Simulation summary

crystal, symmetry, method, result
Mo2Mn3Ni, "P63/mmc, #194", DFT-r2SCAN, "free-carrier plasma frequency 1.76 eV; vF,rms 1.48 ×10⁵ m/s; product of electrical resistivity ρ and carrier mean free path λ 25.8 ×10⁻¹⁶ Ω m²; minimum plasma frequency 1.67 eV; maximum plasma energy ħω_p 1.92 eV; best-axis ρλ 22.0 ×10⁻¹⁶ Ω m²"
UNpZr2N4, P2/m, DFT-HSE06, calculated E_gap 0.00 eV